MgCd$_2$Se$_3$ (P3m1, no. 156) by PBEsol → hole effective mass (harmonic mean over directions) 0.245 m0
Y$_2$Al$_3$InN$_6$ (P1, no. 1) by PBEsol → hole effective mass (harmonic mean over directions) 1.755 m0, median ħω of optical transitions 5.891 eV
PbGeO$_3$ (Pmmn, no. 59) by LDA (remark: doubtful) → hole effective mass (harmonic mean over directions) 1.922 m0
CdS (R3m, no. 160), at 6 GPa by r²SCAN → hole effective mass (harmonic mean over directions) 0.386 m0; vs experiment: CdS (P63mc) at ambient pressure: hole mass = 0.8 m_e (300 K)
YAgSe2 (C2/m), +3% biaxial strain in the (100) plane by SCAN+rVV10 → hole effective mass (harmonic mean over directions) 0.704 m0
BaZrO$_3$ (P2$_1$/m, no. 11) by PBEsol (remark: doubtful) → hole effective mass (harmonic mean over directions) 2.418 m0
Rb$_4$Te$_3$Se (Pm, no. 6) by PBEsol → hole effective mass (harmonic mean over directions) 0.575 m0
Ba$_3$SrGe$_2$O$_8$ (Amm2, no. 38), +3% shear strain between [100] and [010] by r²SCAN (remark: doubtful) → hole effective mass (harmonic mean over directions) 1.908 m0
C$_8$O$_4$Se$_2$ (Pnnm, no. 58) by r2SCAN+D3(BJ) → hole effective mass (harmonic mean over directions) 1.046 m0
Ag$_2$SiS$_3$ (Cmc2$_1$, no. 36) by mBJ → hole effective mass (harmonic mean over directions) 1.102 m0
YSeCl (Pmmn, no. 59), on the lattice of YSCl by HSE06+D3 (remark: doubtful) → hole effective mass (harmonic mean over directions) 0.618 m0
t-LaVO$_4$, -2% uniaxial strain along [100] by r²SCAN (remark: doubtful) → hole effective mass (harmonic mean over directions) 1.490 m0
Ca$_2$BiSbO$_6$ (C2/m, no. 12), on the lattice of Ba2BiSbO6 by LAK (remark: doubtful) → hole effective mass (harmonic mean over directions) 1.511 m0
PbZnSe$_2$ (Pmc2$_1$, no. 26) by r²SCAN → hole effective mass (harmonic mean over directions) 0.591 m0, median ħω of optical transitions 4.612 eV
C$_3$H$_2$F$_6$O$_4$S$_2$ (P2$_1$, no. 4), at 4 GPa by r2SCAN+D3(BJ) (remark: doubtful) → hole effective mass (harmonic mean over directions) 6.312 m0
Ba$_5$P$_2$OSe (P4/mmm, no. 123) by PBEsol → hole effective mass (harmonic mean over directions) 0.298 m0, Hill shear modulus 23.08 GPa, VRH Young's modulus 58.48 GPa, elastic stiffness constant C$_{11}$ 87.17 GPa, elastic stiffness constant C$_{12}$ 18.31 GPa